DFT results

CsNa2TaSe3O (space group Cm, monoclinic) was studied in DFT-LDA, where its mean electron effective mass equals 1.16 electron masses.
LaTiNO2 (space group Pmma, orthorhombic) was studied in r2SCAN meta-GGA (remark: doubtful: the result may have an error that comes from the set-up or the analysis), where its mean electron effective mass equals 0.50 electron masses.
SiBr4 (space group C2/c, monoclinic) (at a pressure of 8 GPa) was studied in revTPSS, where its mean electron effective mass equals 1.38 electron masses.
Within r2SCAN meta-GGA, Mg2Pb3Se3S2 (space group Imm2, orthorhombic) is found to have a mean electron effective mass of 0.29 electron masses.
Within mTASK, NaGaSe2 (space group Ibam, orthorhombic) (constrained to the AgGaSe2 lattice) is found to have a mean electron effective mass of 0.38 electron masses.
Within HSE06 hybrid DFT, HgInAsS (space group R3m, rhombohedral) is found to have a mean electron effective mass of 0.04 electron masses.
2H delafossite CuAlO2 (+1.5% (10-10) biaxial strain) was studied in r2SCAN meta-GGA, where its mean electron effective mass equals 0.68 electron masses.
Within LAK, Cs2ScI5 (space group P4/mmm, tetragonal) (remark: doubtful) is found to have a mean electron effective mass of 2.71 electron masses.
Ba2La2S5 (space group Ima2, orthorhombic) was studied in BLYP, where its mean electron effective mass equals 0.67 electron masses.
Ba2ZnO3 (space group Immm, orthorhombic) (under uniaxial strain of +1% in the [100] direction) was studied in HSE06 hybrid DFT, where its mean electron effective mass equals 0.62 electron masses.
Within TASK, oxammite (C2H10N2O5) (at a pressure of 2 GPa) is found to have a mean electron effective mass of 2.15 electron masses.
Within HSEsol, SrCF (space group C2/m, monoclinic) (-4.5% (001) biaxial strain) is found to have a mean electron effective mass of 0.82 electron masses.